Calculated properties

* TiMo3Ga2C2 in P3m1: PBEsol elastic constant C33 311.6 GPa, elastic constant C44 144.2 GPa, Poisson's ratio (Hill average) 0.254, longitudinal speed of sound in a polycrystal 6.631 km/s, transverse speed of sound in a polycrystal 3.808 km/s, elastic Debye temperature 535.5 K
* Cd2ZnSSe2 in P3m1, (11-20) surface plane, 8.3 Å film: r2SCAN+D4 ionization potential 6.1 eV
* Ba3FeSn2O9 in P-3m1, neutral O_i, 30-atom cell: r2SCAN largest shift of a host atom 0.651 Å
* Al3NP2 in Imm2, Zn_Al (next to 2 N), 1 in 27: r2SCAN calculated widest gap near the Fermi level 0.691 eV, calculated gap between filled and empty levels 0.000 eV
* SnGeIn4Te8 in C2/m, 2D form, 1 layer: r2SCAN+rVV10 cleavage energy 0.3 J/m²
* Ag2Al in P21/m, (010) surface plane, 7.5 Å film: HSE06 calculated band gap 0.0 eV
* Ti4NbC3N2 in R-3m, Cr substituting for Ti (site 1 of 2), 1 in 16: r2SCAN lattice constant a 3.053 Å, lattice constant c 37.43 Å, mean distance from the doped site to its 6 nearest neighbours 2.143 Å, change in volume per atom -0.375 %
* half-Heusler HfRhAs in F-43m: LDA volume 18 Å³ per atom
* LiYPo2 in R-3m: TASK calculated band gap 1.8 eV
* IrCoNiAl3 in Amm2, (010) surface plane, 6.2 Å film: PBEsol surface energy 2.0 J/m²
* Pd4AuCu, (110)-cut slab, about 12 Å thick, with Ag for the outermost Au: PBEsol mean distance to the nearest neighbour 2.647 Å, height between the outermost atoms 10.05 Å, distance from a replaced site to the nearest atom of the rest of the film 2.779 Å
* Na2AcYSe4 in P2/m, neutral Ac-on-Y antisite, 32-atom cell: r2SCAN0 calculated widest gap near the Fermi level 3.867 eV, calculated gap between filled and empty levels 3.867 eV